Simulation summary

PBEsol on r2SCAN+rVV10 geometries gives a short-circuited W(110)/ZrO₂(001)/W(110) capacitor with a monoclinic (P21/c) film (8 cation planes thick, clamped to the polar phase's lattice, twofold axis a along the polar phase's long axis, bcc W strained to fit the film, abrupt single-domain model) (remark: the same calculation in HSE06 missed its lab check) an electron injection barrier (average of top and bottom contacts) of 0.67 eV and an average p-type Schottky barrier height of the two interfaces of 2.96 eV.
DFT (LDA) predicts that wurtzite AlN with 33.3% Lu on the cation sublattice ((0001) film, +2% epitaxial strain, one Al₃₂Lu₁₆N₄₈ SQS supercell) (remark: the same calculation in r2SCAN+rVV10 missed its lab check) has a squared thickness-mode coupling factor k_t² of 27.4 %.
DFT (r2SCAN) predicts that the Cu interstitial in m-HfO₂ (spin-polarized, total moment 0 μB at charge state +1 and 1 μB at charge state 0) (remark: one charge is never the lowest (negative U); from an extrapolated curve; such values missed their lab check) has a lattice relaxation energy in charge state 0, starting from the relaxed structure of charge state +1 of 0.95 eV and a S (q = 0, from the q = +1 geometry) of 27.
r2SCAN on r2SCAN+rVV10 geometries predicts that a C atom (bonded to H, C and N; C-C 1.36 Å, C-N 1.37 Å) of intact adsorbed imidazole on Ru(0001), with a quarter layer of O in hcp hollows (2×2) (coverage 0.99 per nm²) (remark: the hole is probably overscreened in this small cell) has a Bader charge on C in the core-hole state, including the charge of the hole of -0.80 e and a change in adsorbate Bader electron population from the ground state to the core-hole state (overestimates electron transfer) of 0.58.
r2SCAN-D4//ωB97X-D3(BJ) predicts that the gas-phase dissociative ionization e⁻ + Mg(OH)(OMe) → Mg(OMe) + OH⁺ + 2 e⁻ (remark: not checked against measurements) has a 0 K thermochemical limit for the reaction of 17.43 eV.
DFT (r2SCAN) predicts that interstitial Sc in Al₂Sc in Fd3̄m, #227 (remark: this method missed its lab check on diffusion in compounds; its lowest form is Sc on Al's site plus Al interstitial; a lower path may exist) has a barrier height for migration of 0.67 eV, an Ea of diffusion including the defect formation energy, stoichiometric compound at 300 °C of 5.41 eV and an activation energy for migration, measured from the lowest-lying metastable configuration on the path of 0.03 eV.
r2SCAN-D4//ωB97X-D3(BJ) predicts that the gas-phase dissociation B(NHMe)3 → B(NHMe)2 + NHMe (remark: not checked against measurements) has a ΔE_diss(0 K) of 4.68 eV.
optB88-vdW//rev-vdW-DF2 predicts that an adlayer of NO on Si-terminated NiSi2(111) (1.15 nm² cell) (remark: not checked against measurements; the surface itself rearranges; at best metastable in rev-vdW-DF2; lies above a mixture of thinner and denser layers in rev-vdW-DF2) has a mean adsorption energy (per adsorbate, negative for favorable adsorption) at a surface density of 9.5 nm⁻² of -1.93 eV, a mean adsorption energy (per adsorbate, negative for favorable adsorption) at a surface density of 11.3 nm⁻² of -1.91 eV and a mean adsorption energy (per adsorbate, negative for favorable adsorption) at a surface density of 12.2 nm⁻² of -1.73 eV.